c-Si, nearest-neighbor Au_Si–N_Si pair, charge +1, spin 1/2, about C1 symmetry, nucleus: Si with 4 Si at 2.35 to 2.39 Å, 5.97 Å from the atom with the most spin by HSE (remark: the isotropic part lacks core polarization) → principal ²⁹Si hyperfine value (smallest in size) -8.34 MHz, principal ²⁹Si hyperfine value (middle in size) -8.87 MHz, principal ²⁹Si hyperfine value (largest in size) -17.8 MHz